First-principles data

Task: estimate the r2SCAN+rVV10 result for a top Al atom (originally bonded to 5 F) carrying 1 Br (the surface has 1 F fewer) on α-AlF3(11-20) (1.39 nm² cell).
Answer: Bader charge of the Al atom 2.59 e, outward displacement of the Al atom 0.00 Å, length of the Al atom's shortest bond to the surface 1.76 Å and number of the Al atom's remaining bonds to the surface 4